First-principles data

crystal, space group, case, theory, result
NbVB, "I4/mmm, tetragonal", "neutral B vacancy defect, 30-atom cell", hybrid DFT (HSE06), DOS within ~0.4 eV of EF 0.378 states/eV per atom
YRhPdIn, "F4̄3m, cubic", -, N12, DOS within ~0.4 eV of EF 0.627 states/eV per atom
Mg₄Ir₂GeSi, "P6̄m2, hexagonal", "Ge-site Al, 1 in 4", DFT (PBEsol), DOS within ~0.4 eV of EF 0.323 states/eV per atom
Sc₃Cu₂Zn₃, "P6̄2m, hexagonal", "neutral Zn vacancy defect, 24-atom cell", DFT (r2SCAN), DOS within ~0.4 eV of EF 0.724 states/eV per atom
Ti4Ni2O, Fd-3m, "Mn substituting for Ni, 1 in 8", DFT (PBEsol), DOS within ~0.4 eV of EF 1.024 states/eV per atom; spin polarisation near the Fermi level 2.07 %; net spin magnetization integrated over the cell 1.698 μ_B; highest spin magnetic moment among all atomic sites 0.356 μ_B
Zr₂V₃Ir, "P6₃/mmc, hexagonal", -, vdW-DF-cx, DOS within ~0.4 eV of EF 1.057 states/eV per atom
VMo2TaS8, Pmm2, "Bi substituting for Mo (site 2 of 2), 1 in 4", rVV10, DOS within ~0.4 eV of EF 0.481 states/eV per atom
VRuCoGa, "P4mm, tetragonal", "neutral vanadium on the Ru site, 32-atom cell", DFT (PBEsol), DOS within ~0.4 eV of EF 0.852 states/eV per atom; net spin magnetization integrated over the cell 0.050 μ_B; highest spin magnetic moment among all atomic sites 0.530 μ_B
TiV₂₇Co₄, "I4/mmm, tetragonal", -, DFT (r2SCAN), DOS within ~0.4 eV of EF 1.276 states/eV per atom
KV5S8, C2/m, "neutral S vacancy (site 4 of 4), 28-atom cell", DFT (PBEsol), DOS within ~0.4 eV of EF 0.617 states/eV per atom; net spin magnetization integrated over the cell 0.000 μ_B; highest spin magnetic moment among all atomic sites 0.000 μ_B
FeCoPdNi, "P4mm, tetragonal", -, DFT (r2SCAN), DOS within ~0.4 eV of EF 0.777 states/eV per atom; spin polarisation near the Fermi level -63.17 %; highest spin magnetic moment among all atomic sites 3.112 μ_B
L10 AuCu, "P4/mmm, tetragonal", -, vdW-DF3-opt1, DOS within ~0.4 eV of EF 0.295 states/eV per atom
SrAu₃Ag₂, "P6/mmm, hexagonal", "Au-site Cu, 1 in 18", hybrid DFT (HSE06), DOS within ~0.4 eV of EF 0.336 states/eV per atom
ZrReS₄, "C2/m, monoclinic", -, DFT (r2SCAN), DOS within ~0.4 eV of EF 0.398 states/eV per atom
La3Pd2Ni7, C2/m, -, DFT (r2SCAN), DOS within ~0.4 eV of EF 0.734 states/eV per atom
In₈N₅P₃, "Pm, monoclinic", -, HISS, DOS within ~0.4 eV of EF 0.041 states/eV per atom